Crystal & Case & Method & Remark & Result & experimental value \\
\hline
InSe(0001) (P6$_3$/mmc)/BeSe(110) (F-43m) & - & r2SCAN+rVV10 & - & work of separation 0.22 J/m²; shortest distance across 3.65 Å; interface dipole 0.01 eV & - \\
Si(100) contacted by Gd$_3$Si$_5$, with interfacial P & - & r²SCAN & - & interface energy 0.85 J/m² & - \\
I4/mmm WSi2(001) on Fm-3m Rb2TeCl6(100) & - & r2SCAN+rVV10 & - & shortest distance across 2.22 Å; interface dipole 0.95 eV & - \\
Fd-3m TiW(100) [bcc (100)] on Fm-3m Pd(100) & - & r2SCAN+rVV10 & - & work of separation 5.09 J/m²; shortest distance across 2.32 Å; contact potential -1.13 eV & - \\
LiGa(100) (Fd-3m)/CuRhO$_2$(01-12) (R-3m) & - & r2SCAN+rVV10 & - & shortest distance across 1.78 Å; interface dipole -0.97 eV & - \\
vertical CdPSe$_3$/GeSe heterostructure of monolayers & - & r2SCAN+rVV10 with HSE06 band edges & - & electron barrier from the lower sheet into the upper -0.670 eV & - \\
IrF$_3$(01-12) (R-3c)/BeSe(110) (F-43m) heterojunction & - & r2SCAN+rVV10 with HSE06 band edges & - & valence offset (film less substrate) -0.26 eV; conduction offset (film less substrate) -0.36 eV & - \\
BeSe(110) (F-43m)/CuGaS$_2$(110) (I-42d) heterojunction, coincidence cell 2 & - & HSE06 & this method missed its lab check & valence offset (film less substrate) -0.49 eV; conduction offset (film less substrate) 0.65 eV & - \\
WSi$_2$(101) (I4/mmm)/SiB$_3$(010) (Imma) & - & r2SCAN+rVV10 & this method failed a lab check: work of separation & work of separation 2.84 J/m² & - \\
Bi-doped Ti$_5$Si$_3$(10-11)/Si(001) interface (Bi on Si site) & 1.69×10¹⁴ per cm² & HSE06 & another sort of site lies lower; the contact is strongly strained; a lone dopant may differ; an idealized interface; the same calculation in r2SCAN failed its lab check & segregation energy (from the interior of Si) -0.88 eV; segregation energy (from the interior of Ti5Si3) -1.39 eV; partition energy (inside Ti5Si3 less inside Si) 0.51 eV & - \\
In0.5Al0.1875Ga0.3125Sb/InSb on In0.875Al0.125Sb(001) & - & HSE06 + spin-orbit coupling & - & electron barrier from the first layer into the second -0.103 eV; hole barrier from the first layer into the second -0.012 eV; calculated first layer's gap 0.215 eV; calculated second layer's gap 0.099 eV & - \\
Ag$_2$BaS$_2$(10-11) (P-3m1)/SrZrO$_3$(100) (Pm-3m) heterojunction & - & r2SCAN+rVV10 with HSE06 band edges & - & valence offset (film less substrate) 1.70 eV; conduction offset (film less substrate) -1.17 eV & - \\
film of crystalline HfVN$_2$ on a-ZrO$_2$, interfacial oxygen 2 nm⁻² & - & r²SCAN & a learned potential made the glass; this method failed its lab check & effective work function 3.930 eV & - \\
KMgF$_3$(100) (Pm-3m)/Ba$_2$MgWO$_6$(100) (Fm-3m) & - & r2SCAN+rVV10 & - & work of separation 2.00 J/m²; shortest distance across 1.94 Å; interface dipole 1.08 eV & - \\
vertical GaS/WSeTe heterostructure of monolayers & - & HSE06 with r2SCAN's spin-orbit shift & - & calculated lower sheet's gap 1.493 eV; calculated upper sheet's gap 3.297 eV & - \\
Pm-3n Cr3Si(110) on P21/m HfSe3(001) & - & r2SCAN+rVV10 & - & shortest distance across 2.27 Å; interface dipole -0.56 eV & - \\
β-In0.25Ga1.75O3/β-Al1.25In0.25Ga0.5O3 on β-Ga2O3(001) & - & a dielectric-dependent hybrid + spin-orbit coupling & - & electron barrier from the first layer into the second 0.834 eV; calculated first layer's gap 4.863 eV; calculated second layer's gap 5.923 eV & - \\
AgNbO$_3$–SrTiO$_3$ heterointerface, coherently strained to (001)-oriented SrTiO$_3$ & - & a dielectric-dependent hybrid + spin-orbit coupling & this method failed a lab check: barrier for electrons & electron barrier from the first layer into the second 0.667 eV & - \\
VH$_2$(111) (Fm-3m) contact on Al$_5$C$_3$N(0001) (P6$_3$/mmc) & - & r2SCAN+rVV10 with HSE06 band edges & this method failed a lab check: a barrier's change between two metals on one substrate & electron barrier 0.96 eV; hole barrier 1.35 eV & - \\
film of crystalline CuZn on a-HfO$_2$, interfacial oxygen 7 nm⁻² & - & r²SCAN & a learned potential made the glass & work function of the parted electrode 5.306 eV; unrelaxed work of separation 3.653 J/m² & - \\
Nb$_4$AlC$_3$(0001) (P6$_3$/mmc)/Ba$_3$P$_{14}$(011) (P2$_1$/c) & - & r2SCAN+rVV10 & this method failed a lab check: work of separation & work of separation 2.30 J/m² & - \\
C2/m TaTe2(20-1) on Pmn21 Cu2MgSiS4(010) & - & r2SCAN+rVV10 & - & shortest distance across 2.68 Å; interface dipole -0.27 eV & - \\
Au(001) on GaN(10−10) (wurtzite structure) & - & r2SCAN+rVV10 with HSE06 band edges & - & electron barrier 1.48 eV & Au on GaN: Schottky barrier for electrons 0.84 eV (n-type, I-V) \\
P-6m2 MoP(10-10) on P63/m Ba4Ta2O9(10-10) & - & r2SCAN+rVV10 with HSE06 band edges & this method failed a lab check: a barrier's change between two metals on one substrate & electron barrier 4.76 eV; hole barrier 0.84 eV & - \\